cubic scandium(III) oxide, interstitial Si by r2SCAN meta-GGA (remark: the spin is unsure; a lower state may be missing) -> Si site-projected magnetic moment inside the PAW augmentation sphere, defect charge +1 0.00 μ_B